Computed values

formula, symmetry, system, method, result
AgCd2FeTe4, "Cm, #8", +2% biaxial strain in the (001) plane, PBE, longest distance from Te to its first shell of neighbours 2.896 Å; strain normal to the (001) plane -2.448 %
CdHg2Te3, "Imm2, #44", -2% biaxial strain in the (010) plane, PBEsol, longest distance from Te to its first shell of neighbours 2.809 Å; strain normal to the (010) plane 1.953 %
MnZn2Te3, "Cm, #8", +0.8% uniaxial strain along [100], PBE, longest distance from Te to its first shell of neighbours 2.723 Å; mean transverse strain -0.231 %
ordered InTe0.5S0.5, "Fmmm, #69", at 4 GPa, PBEsol, longest distance from Te to its first shell of neighbours 2.797 Å; change in volume -12.08 %
ordered W0.25Mo0.75Te2, "Pmm2, #25", -, rev-vdW-DF2, longest distance from Te to its first shell of neighbours 2.737 Å
BiSb5Te9, Cm, +1.2% biaxial strain in the (001) plane, PBE+D3(BJ), longest distance from Te to its first shell of neighbours 3.216 Å; strain normal to the (001) plane -1.299 %
ordered PtSSe0.5Te0.5, "C2/m, #12", -1% uniaxial strain along [010], r2SCAN+D3(BJ), longest distance from Te to its first shell of neighbours 2.683 Å; mean transverse strain 0.788 %
TaIrTe4, Pmn21, -1% biaxial strain in the (001) plane, r2SCAN+D3(BJ), longest distance from Te to its first shell of neighbours 2.886 Å; strain normal to the (001) plane 0.920 %